At the r2SCAN+rVV10 level, a Mg atom (bonded to 3 C, and to 3 O of the surface) of intact adsorbed MgCp2 on bare, unpassivated (-111) surface of the monoclinic polymorph of ZrO2 (adsorbed at an areal density of 0.75/nm²) (remark: partly dissociated, with a bond stretched by over 18%) shows a distance from Mg to its nearest bonded C neighbour of 2.35 angstrom, a longest Mg–C bond length of 2.43 angstrom, a d_min(Mg_ads–O_surf) of 1.92 angstrom, a longest Mg–O(surf) bond length of 2.13 angstrom and a Δz above the uppermost heavy atom of the adsorbate-free surface of 0.8 angstrom.